Computed values

compound & symmetry & case & functional & cell volume per atom [Å3/atom] \\
\hline
magnesium hexafluorostannate & Fm-3m & P = 8 GPa & PET-OMat-S (machine-learned potential) & 14.6 \\